[transition-state theory on ωB97M-V//r2SCAN+rVV10] clean amorphous HfO₂, reaction Hf(NMe2)4 → Hf(NMe2)3* + NMe2* (Hf(NMe2)4 = tetrakis(dimethylamido)hafnium) at a full inhibitor layer of butanethiol (bound by BuSH → C4H9S* + H*; 0.8 per nm²), 10 Pa gas pressure, 1.19 nm² cell (remark: not checked against measurements; an unconfirmed saddle; one patch of a glass that a learned potential made; the product can fall back, so it assumes a further step that takes 1 s; with estimated vibrations): log10 of the net rate per site in s⁻¹, ignoring competing reactions (150 °C) = -11.8, log10 of the net rate per site in s⁻¹, ignoring competing reactions (250 °C) = -9.5, log10 of the net rate per site in s⁻¹, ignoring competing reactions (350 °C) = -7.9